ωB97M-V/SMD//B3LYP-D4 run on reaction of H₃PO₄ with Si(OSiH₃)(OH)₂–OSiH₃ (model compound for SiO₂) that cleaves the Si–O linkage in aqueous solution, 3 further explicit waters, etchant at 1 mol/L, an alternative to the lowest path found, associative path (remark: this method missed its lab check) finished: ΔG‡ at 25 °C (maximum rise in G from the reactants or any prior minimum) = 84.4 kJ/mol